Calculated properties

hybrid DFT (HSE06) run on NaLuO2 (Fd-3m, #227) finished: calculated electronic band gap = 5.6 eV
VASP (PBEsol) run on Si doped with 5.7×10¹⁴ cm⁻³ As under +0.11% strain (remark: the next with an even envelope) finished: level spacing ΔE (ground to next level) = 5.94 meV
DFT (r2SCAN) run on Na2ThAs2 (P-3m1, #164) finished: E_f = -1.1 eV atom⁻¹
r2SCAN+rVV10 run on elpasolite Cs2LiYCl6 (Fm-3m) finished: E_f = -2.5 eV atom⁻¹
DFT-PBE run on NC–Si–O–Si–Br surface dimer under +0.5% strain finished: strain plus steric repulsion energy = 0.61 eV per dimer, ionisation energy = 7.03 eV
hybrid DFT (HSE06) run on RbNdO2 (R-3m, #166) (remark: 4f levels left out) finished: calculated smallest direct gap = 4.86 eV
DFT (r2SCAN) run on Gd2O2Se3 (Fmm2) finished: calculated electronic band gap = 0.9 eV
DFT (r2SCAN) run on Ba2IrGa (Pnma), (210) surface (remark: perhaps lowered by a distortion) finished: specific surface energy = 0.4 J/m2